Simulation summary

compound	case	method	remark	O 1s XPS binding energy shift vs. the mean over O atoms in the defect-free film [eV]
amorphous InGaZnO4 of low density (4.75 g/cm³)	O atom (of a hydroxyl; neighbours Zn at 2.00 Å (which has 4 O), Ga at 2.17 Å (5 O), In at 2.17 Å (5 O); H at 0.977 Å; 0.98 Å from the defect) at interstitial H (charge -1; as a hydroxyl; nearest metals Zn at 2.3 Å, In at 2.6 Å, In at 2.7 Å, In at 2.8 Å and Ga at 2.9 Å)	LAK ΔSCF on r²SCAN geometries	a learned potential made the glass; metals trap two of the electrons, and in HSE06 such forms are almost never as stable as charge +1; includes a lasting rearrangement of the glass; without the cell's charged background, about 0.2 eV higher per unit of positive charge	1.40